- AlN, pair made of Be at the Al position and S at the N position, charge +1, spin 1/2, about Cs symmetry, nucleus: N with 4 Al at 1.89 to 1.90 Å, 2.89 Å from the atom with the most spin, mean of 2 alike: r²SCAN on HSE06 geometries (remark: in a test radical the isotropic part was over 25% off the all-electron value) isotropic part of the nitrogen-14 hyperfine tensor 4.66 MHz, axial part b of the ¹⁴N hyperfine interaction (A∥ = a_iso + 2b) 2.90 MHz